Calculations on interstitial N (N_i) in 4H-CSi (4H polytype, charge +2, spin 1/2, about Cs symmetry, nucleus: C with 4 Si at 1.84 to 1.90 Å, 3.66 Å from the atom with the most spin, mean of 4 alike) with r2SCAN on HSE06 geometries (remark: in a test radical the isotropic part was over 25% off the all-electron value) yield a ¹³C Fermi contact term a of 9.67 MHz and a ¹³C anisotropic hyperfine parameter b (A∥ = a + 2b) of 3.01 MHz.
Calculations on F on C's site in C (Fd-3m) (charge -2, spin 1/2, about Cs symmetry, nucleus: C with 4 C at 1.46 to 1.55 Å, 1.46 Å from the atom with the most spin) with DD-PBE0 on HSE06 geometries yield a ¹³C Fermi contact term a of -23.2 MHz, a ¹³C anisotropic hyperfine parameter b (A∥ = a + 2b) of 1.02 MHz and an integrated spin magnetization in the atom's Voronoi volume of -0.005 electrons.